First-principles data

Cu4SnP10 (space group R3m); r2SCAN meta-GGA; conduction-band effective mass parallel to the ab plane: 0.25 m0; effective electron mass in the c direction: 0.19 m0
Ba3CaS4 (space group Cmmm); r2SCAN+rVV10; electron effective mass along b: 0.39 m0; effective electron mass in the c direction: 0.54 m0; electron effective mass along the a axis: 0.55 m0
LaMnInTe3 (space group Pnma, No. 62); r2SCAN+rVV10; electron effective mass along the a axis: 2.4 m0; effective electron mass in the c direction: 2.8 m0; electron effective mass along b: 4.2 m0
Y3Mg2VS8 (space group R-3m, No. 166); r2SCAN meta-GGA; conduction-band effective mass parallel to the ab plane: 3.9 m0; effective electron mass in the c direction: 2.4 m0
LaPtI (space group P-3m1); r2SCAN+rVV10; conduction-band effective mass parallel to the ab plane: 2.3 m0; effective electron mass in the c direction: 7.8 m0
Na2AgBiBr6 (space group R3, No. 146); r2SCAN+rVV10; conduction-band effective mass parallel to the ab plane: 1.1 m0; effective electron mass in the c direction: 0.55 m0
BiZnFeO5 (space group P21/c, No. 14); r2SCAN+U; electron effective mass along b: 0.28 m0; me* (18° from [101]): 0.43 m0; me* (10° from [10−1]): 0.53 m0
KMnPO3F3 (space group P21/c); r2SCAN+U; electron effective mass along a direction 19° from the reciprocal axis c*: 4.7 m0; me* at 19° from a: 45 m0
ScMoO4Cl (space group C2/m, No. 12); r2SCAN meta-GGA; electron effective mass along b: 1.0 m0; me* at 2° from a: 1.2 m0; electron effective mass along a direction 2° from the reciprocal axis c*: 22 m0
TlSbBr4 (space group C2/c, No. 15); r2SCAN+rVV10; electron effective mass along a direction 15° from the reciprocal axis c*: 0.50 m0; electron effective mass along b: 0.61 m0; me* at 15° from a: 3.0 m0
SrCuHgF6 (space group C2); r2SCAN meta-GGA; me* at 2° from a: 24 m0; electron effective mass along b: 41 m0
C38H34N6 (space group P-1, No. 2); r2SCAN+rVV10; me* (20° from [01−1]): 0.54 m0; me* (19° from [1−10]): 3.7 m0; me* (13° from [111]): 10 m0
C8H11Cl2O2PPd (space group P-1, No. 2); r2SCAN+rVV10; electron effective mass me* (4° off the b-axis): 8.1 m0
CsSr2UO5 (space group Immm, No. 71); r2SCAN+U; effective electron mass in the c direction: 1.8 m0; electron effective mass along the a axis: 2.0 m0; electron effective mass along b: 2.3 m0
BaBi2B4O10 (space group P21/c, No. 14); r2SCAN meta-GGA; me* at 3° from c: 1.0 m0; electron effective mass along b: 1.0 m0; me* (3° from a*): 5.5 m0
Rb6PuO6 (space group R-3, No. 148); r2SCAN meta-GGA; conduction-band effective mass parallel to the ab plane: 33 m0
C12H12Cl2GaN (space group P21, No. 4); r2SCAN+rVV10; electron effective mass along b: 1.6 m0; me* (6° from a*): 10 m0; me* at 6° from c: 33 m0
C17H11Br2NO2 (space group P-1); r2SCAN+rVV10; electron effective mass me* (3° off the b-axis): 2.7 m0; me* at 14° from a: 17 m0; electron effective mass along a direction 5° from the reciprocal axis c*: 48 m0
BaZnSiO4 (space group Cm, No. 8); r2SCAN meta-GGA; me* (10° from [10−1]): 0.42 m0; me* (26° from [101]): 0.45 m0; electron effective mass along b: 0.47 m0
(H3O)Br·2H2O (space group P1, No. 1); r2SCAN+rVV10; electron effective mass along a direction 5° from the reciprocal axis c*: 0.41 m0; electron effective mass me* (6° off the b-axis): 0.44 m0; me* (5° from a*): 0.45 m0
C3H7NO2S (space group P21/c); r2SCAN+rVV10; electron effective mass along b: 2.4 m0; me* at 8° from c: 2.9 m0; me* (8° from a*): 16 m0
K4Cu2SbAs (space group Amm2); r2SCAN+rVV10; electron effective mass along the a axis: 0.23 m0; effective electron mass in the c direction: 0.74 m0; electron effective mass along b: 0.78 m0
Rb3KCaCl6 (space group R-3c); r2SCAN+rVV10; conduction-band effective mass parallel to the ab plane: 0.47 m0; effective electron mass in the c direction: 0.43 m0
Na2Zn3Cl8 (space group R-3m); r2SCAN meta-GGA; conduction-band effective mass parallel to the ab plane: 0.39 m0; effective electron mass in the c direction: 0.49 m0